Simulation summary

Task: estimate the DFT-r2SCAN result for IrPdSi<sub>2</sub> (space group Pmn2<sub>1</sub>).
Answer: density of states N(E) averaged over approximately E<sub>F</sub> ± 0.2 eV 0.158 states/eV per atom

Q: What does mBEEF give for Sr<sub>2</sub>Mg<sub>2</sub>SiGe (space group P4mm) (remark: doubtful: the gap is so narrow that the bands may be crossed or inverted)?
A: The calculated lowest direct band-gap energy E<sub>dir</sub> is 0.195 eV.

Q: What does DFT-PBEsol give for NbMoNiAl (space group F-43m)?
A: The volume is 14.4 Å³/atom.

Q: What does DD-RSH-CAM+SOC give for Mg<sub>2</sub>SrWO<sub>6</sub> (space group C2/m) (on the lattice of Cd2SrWO6)?
A: The calculated lowest direct band-gap energy E<sub>dir</sub> is 5.216 eV.

Task: estimate the DFT-HSE06 result for KLi<sub>2</sub>BiS<sub>4</sub> (space group I-42m).
Answer: bulk modulus B 25 GPa

Q: What does DFT-HSE06 give for L21 MnFe<sub>2</sub>Si (+1.6% biaxial strain in the (110) plane) (remark: doubtful)?
A: The softest optical mode frequency at q = 0 (negative if unstable) is 195.4 cm-1.

Task: estimate the SevenNet-l3i5+D3(BJ) (machine-learned potential) result for Hf<sub>2</sub>Te<sub>2</sub>SeS<sub>7</sub> (space group P1).
Answer: Voigt–Reuss–Hill shear modulus 20.32 GPa, Hill-averaged Young's modulus 51.15 GPa, Γ-point frequency of the computational cell's topmost phonon branch 318.6 cm-1, energy of mixing ΔE<sub>mix</sub> (reference states: HfTeSe<sub>4</sub> and HfTeS<sub>4</sub>, both in space group C2/m) -5.789 meV per atom and polycrystalline Poisson's ratio ν (Hill average) 0.259

Task: estimate the DFT-r2SCAN result for HfSi (space group Fm-3m) (remark: without LO-TO splitting).
Answer: ω<sub>max</sub>(Γ) 342 cm-1

Task: estimate the LAK result for CoAsTe (space group Pmn2<sub>1</sub>) (on the lattice of IrAsTe).
Answer: calculated E<sub>g</sub> 0.00 eV

Task: estimate the DFT-HSE06 result for Ba2Sr2As2O (space group I4/mmm).
Answer: electron effective mass m* 0.25 m_0

Task: estimate the DFT-r2SCAN result for YZrP<sub>2</sub> (space group P4/mmm).
Answer: heat of formation -1.66 eV atom⁻¹

Task: estimate the r²SCAN+D3(BJ)-ATM result for LaZrSbO6 (space group P312) (remark: without LO-TO splitting).
Answer: ω<sub>max</sub>(Γ) 661 cm-1